Simulation summary

compound & space group & method & result \\
\hline
Cu$_{2}$CdGeTe$_{3}$Se & Cm, no. 8 & HSE06+SOC & undoped conductivity over relaxation time (third, 300 K) 2.7e-05 ×10¹⁸ per Ω m s; undoped conductivity over relaxation time (third, 600 K) 0.014 ×10¹⁸ per Ω m s; undoped conductivity over relaxation time (third, 900 K) 0.16 ×10¹⁸ per Ω m s \\
CsNa$_{2}$Be$_{6}$(BO$_{3}$)$_{5}$ & C2, no. 5 & r2SCAN & rms displacement at 298 K (O, a) 0.110 Å; rms displacement at 298 K (O, b) 0.118 Å; rms displacement at 298 K (O, c) 0.096 Å \\